Calculated properties

* cubic Rh₂HgO₄ (space group No. 227): r²SCAN (remark: doubtful) average electron effective mass 0.55 m₀
* triclinic SnB₂ZrS₃O₃ (space group No. 1): HSE average electron effective mass 1.91 m₀
* monoclinic HgN₂ (space group No. 12): GGA-PBEsol average electron effective mass 0.15 m₀
* CsRbGa2S4 (space group C2): vdW-DF2 average electron effective mass 0.31 m₀
* hexagonal AlGaTe₂ (space group No. 187): r2SCAN+D3(BJ) average electron effective mass 0.40 m₀
* orthorhombic AlGaPSb (space group No. 25): r²SCAN average electron effective mass 0.16 m₀
* monoclinic TaLaCa₂O₆ (space group No. 12): HSE average electron effective mass 0.73 m₀
* trigonal HgMgS₂ (space group No. 156): MS2 average electron effective mass 0.14 m₀
* orthorhombic CdRbKFCl₃ (space group No. 44): HSE average electron effective mass 0.46 m₀
* cubic YRa₂PO₆ (space group No. 225): HSE average electron effective mass 1.20 m₀
* trigonal Ca₂SrO₃ (space group No. 164): DFT-LDA average electron effective mass 0.54 m₀
* cubic Cs₆OTe₂ (space group No. 225): TASK average electron effective mass 0.43 m₀
* Sr4BrCl3I4 (space group P1): DFT-LDA average electron effective mass 0.32 m₀
* tetragonal AuCuBeSiSe₄ (space group No. 82): SCAN average electron effective mass 0.11 m₀
* monoclinic P₄Se₄Br₃Cl (space group No. 8): TASK average electron effective mass 0.42 m₀
* Al6WO12 (space group R-3): GGA-PBEsol (remark: doubtful) average electron effective mass 6.08 m₀